DFT results

| formula | case | method | remark | energy of the saddle point relative to the starting site, without zero-point energy [eV] |
|---|---|---|---|---|
| hydrogen ingress at the stepped (101̄5) face of ruthenium | 1.0 H/nm², most stable site at depth ≤ 2.15 Å → most stable site at 2.15–4.3 Å depth | rev-vdW-DF2 | not checked against measurements; not the effective barrier, as the route passes a lower minimum that would trap the atom | 0.53 |